Crystal & Symmetry & Case & Method & Remark & Result \\
\hline
Ti$_{2}$AuC & P-3m1 & - & r²SCAN & - & volume 14.1 A^3/atom \\
PrNi$_{4}$Ru (201) & Cmmm & - & r²SCAN & - & surface energy σ 1.89 J m⁻² \\
LaTaSiO$_{6}$ & P312 & - & r²SCAN & - & magnetization M 0.00 μB per atom \\
MgVSiO$_{4}$ & P4$_{1}$22 & - & r2SCAN+U & - & formation energy from the elements -2.86 eV per atom \\
SnIrTe & P2$_{1}$/c & neutral tin vacancy, under tin-rich conditions & r2SCAN+rVV10 & - & ΔE$_{f}$ 3.72 eV \\
SrLaSc$_{2}$O$_{5}$F & Cmc2$_{1}$ & - & r²SCAN & - & volumetric mass density 5.12 g/cm^3; formation energy with respect to competing phases 49 meV/atom; atomisation energy per atom 6.67 eV per atom \\
LiMg$_{2}$Al$_{2}$PTe$_{4}$ & P2$_{1}$ & - & DD-r2SCANH with spin-orbit coupling & - & computed E$_{g}$ 3.41 eV \\
ThHfTa$_{2}$N$_{6}$ & Pmc2$_{1}$ & - & r²SCAN & - & volume 12.3 A^3/atom \\
Te$_{3}$S$_{2}$O$_{15}$ & P2$_{1}$/m & - & r2SCAN+D4 & - & formation energy from the elements -1.03 eV per atom \\
Nb$_{24}$As$_{17}$S$_{10}$ & Cm & - & r²SCAN & the magnetic order is undecided & largest local moment 1.09 μ_B; magnetic polarization J 0.03 T; magnitude of the spin polarisation P at the Fermi energy 1 %; magnetic energy difference ΔE = E$_{other}$ − E$_{FM}$ (lowest-energy other order) 0.0 meV per magnetic atom \\
Cs$_{2}$Ni$_{5}$Co$_{2}$O$_{6}$(AsO$_{4}$)$_{2}$ & P-1 & - & r2SCAN+U+rVV10 & - & computed lowest direct bandgap 2.46 eV \\
YPtAs & P6$_{3}$/mmc & - & r²SCAN & - & K$_{0}$ 122 GPa \\